Computed values

crystal	system	method	remark	result
amorphous oxide of In and Zn in the atomic ratio 1:2	In atom (with a share of the trapped electrons; neighbours O at 2.18, 2.19, 2.20 and 2.46 Å; nearest metal Zn at 2.54 Å; 3.93 Å from the defect) at interstitial H (charge -1; as a hydroxyl; nearest metals Zn at 2.3 Å, Zn at 2.5 Å, In at 2.6 Å, In at 2.6 Å and In at 2.8 Å)	HSE06 ΔSCF on r2SCAN geometries	not checked against measurements; a learned potential made the glass; it may ionize in a larger cell; metals trap two of the electrons, and in HSE06 such forms are almost never as stable as charge +1; includes a lasting rearrangement of the glass; without the cell's charged background, about 0.2 eV higher per unit of positive charge	In 3d core-level shift (CLS) from the mean In binding energy in the pristine film -0.87 eV
a-InGaZnO (In:Ga:Zn = 3:1:1)	In atom (with a share of the trapped electrons; neighbours O at 2.11, 2.17, 2.40 and 2.42 Å; nearest metal Zn at 2.57 Å; 2.39 Å from the defect) at an O vacancy holding one H (charge -1; as H on metal; the missing O was bonded to 2 In and 2 Zn; nearest metals Zn at 1.7 Å, Zn at 1.9 Å, In at 2.4 Å, Zn at 2.5 Å and Ga at 3.2 Å)	HSE06 ΔSCF on r2SCAN geometries	not checked against measurements; a learned potential made the glass; it may ionize in a larger cell; metals trap two of the electrons, and in HSE06 such forms are almost never as stable as charge +1; includes a lasting rearrangement of the glass; without the cell's charged background, about 0.2 eV higher per unit of positive charge	In 3d core-level shift (CLS) from the mean In binding energy in the pristine film -0.63 eV
a-InGaZnO (In:Ga:Zn = 10:1:1)	In atom (with a share of the trapped electrons; neighbours O at 2.17, 2.19, 2.20 and 2.39 Å; nearest metal In at 2.97 Å; 1.95 Å from the defect) at an O vacancy with one H 3.6 Å away (charge -1; as H on metal; the missing O was bonded to 3 In and 1 Zn; the metals nearest to the vacant site are In at 1.7 Å, In at 2.0 Å, In at 2.3 Å, In at 3.5 Å and In at 3.9 Å)	LAK ΔSCF on r2SCAN geometries	not checked against measurements; a learned potential made the glass; it may ionize in a larger cell; metals trap two of the electrons, and in HSE06 such forms are almost never as stable as charge +1; without the cell's charged background, about 0.2 eV higher per unit of positive charge	In 3d core-level shift (CLS) from the mean In binding energy in the pristine film -0.71 eV
amorphous In-Ga-Zn oxide (In:Ga:Zn = 2:3:1)	In atom (neighbours O at 2.09, 2.13, 2.16 and 2.45 Å; H at 1.74 Å; nearest metal Zn at 3.29 Å; 1.74 Å from the defect) at interstitial H (charge -1; as H on metal; nearest metals In at 1.7 Å, Zn at 2.7 Å, Zn at 2.9 Å, Ga at 3.3 Å and Ga at 3.8 Å)	LAK ΔSCF on r2SCAN geometries	not checked against measurements; a learned potential made the glass; usually not the lowest form at this charge; includes a lasting rearrangement of the glass; without the cell's charged background, about 0.2 eV higher per unit of positive charge	In 3d core-level shift (CLS) from the mean In binding energy in the pristine film -0.16 eV
amorphous form of In2O3	In atom (with a share of the trapped electrons; neighbours O at 2.11, 2.23, 2.23, 2.28 and 2.42 Å; nearest metal In at 3.22 Å; 1.95 Å from the defect) at an O vacancy (charge 0; the missing O was bonded to 4 In; nearest metals In at 1.8 Å, In at 1.9 Å, In at 2.2 Å, In at 2.9 Å and In at 3.5 Å)	r2SCAN ΔSCF	not checked against measurements; a learned potential made the glass; it may ionize in a larger cell	In 3d core-level shift (CLS) from the mean In binding energy in the pristine film -0.48 eV
amorphous oxide of In and Zn in the atomic ratio 1:5	In atom (with a share of the trapped electrons; neighbours O at 2.11, 2.15 and 2.17 Å; nearest metal Zn at 2.52 Å; 1.65 Å from the defect) at an O vacancy with one H 3.5 Å away (charge -1; as H on metal; the missing O was bonded to 1 In and 3 Zn; the metals nearest to the vacant site are In at 1.6 Å, Zn at 1.9 Å, Zn at 2.6 Å, Zn at 2.6 Å and Zn at 3.0 Å)	r2SCAN ΔSCF	not checked against measurements; a learned potential made the glass; metals trap two of the electrons, and in HSE06 such forms are almost never as stable as charge +1; includes a lasting rearrangement of the glass; without the cell's charged background, about 0.2 eV higher per unit of positive charge	In 3d core-level shift (CLS) from the mean In binding energy in the pristine film -0.29 eV
all-amorphous HfO2-on-In3GaZn2O8 stack	In atom (bonded to 3 O at 2.15 to 2.45 Å; 1.6 Å from the defect's centre; 0.5 Å into the amorphous In3GaZn2O8 from the interface) at an O vacancy (charge 0; 0.7 Å into the amorphous In3GaZn2O8 from the interface) in a stack	PBEsol ΔSCF on HSE06 geometries	atoms' shifts narrowly missed their lab check; one small model of the interface	In 3d chemical shift relative to the same atom in the absence of the defect -0.54 eV; initial-state contribution to the In 3d core-level shift relative to the same atom without the defect -0.12 eV; final-state component of the In 3d CLS vs. the same atom in the defect-free cell -0.42 eV
a-InGaZnO (In:Ga:Zn = 1:4:1)	In atom (neighbours O at 2.09, 2.15, 2.19, 2.19 and 2.30 Å; H at 1.83 Å; nearest metal Ga at 3.00 Å; 1.83 Å from the defect) at an O vacancy holding two H (charge 0; as two H on metals; the missing O was bonded to 1 In, 1 Ga and 2 Zn; nearest metals Zn at 1.9 Å, Zn at 2.0 Å, In at 2.2 Å, Ga at 2.3 Å and Ga at 3.6 Å)	HSE06 ΔSCF on r2SCAN geometries	not checked against measurements; a learned potential made the glass; includes a lasting rearrangement of the glass	In 3d core-level shift (CLS) from the mean In binding energy in the pristine film 0.02 eV